DFT results

TlRe2O8 (P-1)
functional: G₀W₀@r2SCAN
calculated electronic energy gap Eg in the G0W0 approximation: 4.32 eV

lead tin oxide PbSn9O20 (Cmmm, #65)
functional: G₀W₀@r2SCAN
calculated electronic energy gap Eg in the G0W0 approximation: 2.85 eV

Ba3P6O6N8 (P-3, #147)
functional: G₀W₀@r2SCAN
calculated electronic energy gap Eg in the G0W0 approximation: 7.03 eV

InSiS3 (P-31m, #162)
functional: G₀W₀@r2SCAN
calculated electronic energy gap Eg in the G0W0 approximation: 2.30 eV

thallium chloride TlCl3 (Pnnm, #58)
functional: G₀W₀@r2SCAN
calculated electronic energy gap Eg in the G0W0 approximation: 2.94 eV

NbVO5 (Pnma)
functional: G₀W₀@r2SCAN
calculated electronic energy gap Eg in the G0W0 approximation: 3.52 eV

Rb4Y2CdHfO8 (C2/m, #12)
functional: G₀W₀@r2SCAN
calculated electronic energy gap Eg in the G0W0 approximation: 5.04 eV

InClF2 (C2221, #20)
functional: G₀W₀@r2SCAN
calculated electronic energy gap Eg in the G0W0 approximation: 5.72 eV

RbK2Ta(O2)4 (I-42m, #121)
functional: G₀W₀@r2SCAN
calculated electronic energy gap Eg in the G0W0 approximation: 6.84 eV

potassium sodium barium oxide K4Na14Ba9O18 (C2/m, #12)
functional: G₀W₀@r2SCAN
calculated electronic energy gap Eg in the G0W0 approximation: 4.69 eV

CaCN2 (R-3m)
functional: G₀W₀@r2SCAN
calculated electronic energy gap Eg in the G0W0 approximation: 5.97 eV

zirconium tungsten oxide ZrW2O8 (C2, #5)
functional: G₀W₀@r2SCAN
calculated electronic energy gap Eg in the G0W0 approximation: 3.11 eV
measured: ZrW2O8 (P213): band gap = 4.0 eV (powder)

lithium bismuth tantalum oxide Li2BiTaO6 (Pc, #7)
functional: G₀W₀@r2SCAN
calculated electronic energy gap Eg in the G0W0 approximation: 2.86 eV

ordered CsGe0.5Si0.5 (C2/c, #15)
functional: G₀W₀@r2SCAN
calculated electronic energy gap Eg in the G0W0 approximation: 2.55 eV

Sr4ScAlO6Cl2 (Pmma)
functional: G₀W₀@r2SCAN
calculated electronic energy gap Eg in the G0W0 approximation: 6.35 eV

Sr6CaZr(BO3)6 (R-3, #148)
functional: G₀W₀@r2SCAN
calculated electronic energy gap Eg in the G0W0 approximation: 7.42 eV

potassium magnesium scandium oxide KMg2ScO4 (P2/m, #10)
functional: G₀W₀@r2SCAN
calculated electronic energy gap Eg in the G0W0 approximation: 7.21 eV

V2O5·3H2O (P1, #1)
functional: G₀W₀@r2SCAN
calculated electronic energy gap Eg in the G0W0 approximation: 3.30 eV

BaP2N4 (P6322, #182)
functional: G₀W₀@r2SCAN
calculated electronic energy gap Eg in the G0W0 approximation: 4.65 eV

Ra2LaSbO6 (Fm-3m, #225)
functional: G₀W₀@r2SCAN
calculated electronic energy gap Eg in the G0W0 approximation: 5.99 eV

cesium gallium telluride CsGaTe2 (I4/mcm, #140)
functional: G₀W₀@r2SCAN
calculated electronic energy gap Eg in the G0W0 approximation: 2.25 eV

Cs6Tl2YTe4F23 (C2/m, #12)
functional: G₀W₀@r2SCAN
calculated electronic energy gap Eg in the G0W0 approximation: 5.39 eV

TlIn3(BO3)4 (R-3c, #167)
functional: G₀W₀@r2SCAN
calculated electronic energy gap Eg in the G0W0 approximation: 4.55 eV

Na2Ba4O5 (R-3m)
functional: G₀W₀@r2SCAN
calculated electronic energy gap Eg in the G0W0 approximation: 4.59 eV

zirconium vanadium rhenium oxide ZrVReO8 (P21, #4)
functional: G₀W₀@r2SCAN
calculated electronic energy gap Eg in the G0W0 approximation: 3.55 eV

lead titanium tin oxide Pb3Ti2SnO12 (P-1, #2)
functional: G₀W₀@r2SCAN
calculated electronic energy gap Eg in the G0W0 approximation: 2.41 eV

Y2MgGeO6 (Pmc21, #26)
functional: G₀W₀@r2SCAN
calculated electronic energy gap Eg in the G0W0 approximation: 5.14 eV

barium beryllium oxide BaBeO2 (Cmce, #64)
functional: G₀W₀@r2SCAN
calculated electronic energy gap Eg in the G0W0 approximation: 6.44 eV

BeCO3 (P3121, #152)
functional: G₀W₀@r2SCAN
calculated electronic energy gap Eg in the G0W0 approximation: 10.08 eV

barium strontium beryllium oxide Ba2SrBeO4 (P21/c, #14)
functional: G₀W₀@r2SCAN
calculated electronic energy gap Eg in the G0W0 approximation: 4.88 eV

NaPtAsS2 (P21), against: InP
functional: G₀W₀@r2SCAN
calculated electronic energy gap Eg in the G0W0 approximation: 2.66 eV

ZnAl2GeN4 (I-42m, #121)
functional: G₀W₀@r2SCAN
calculated electronic energy gap Eg in the G0W0 approximation: 4.63 eV